| formula | symmetry | case | theory | result |
|---|---|---|---|---|
| Al5N3As2 | I-4m2, #119 | - | optB88-vdW | density of electronic states g(E) within roughly 0.2 eV on either side of the Fermi level 0.204 states/eV per atom |
| HfPtS4 | P2/m, #10 | +0.75% biaxial strain in the (100) plane | PBE+D3(BJ) | volume per atom 20 Å^3/atom |
| Ag3In3Sn2 | Pm, #6 | - | LDA | volume per atom 22 Å^3/atom |
| rhombohedral tungsten disulfide | - | +2.4% shear strain between [1-100] and [0001] | PBE+D3(BJ) | lowest optical-branch frequency at the BZ center (negative for an imaginary mode) 295.1 1/cm |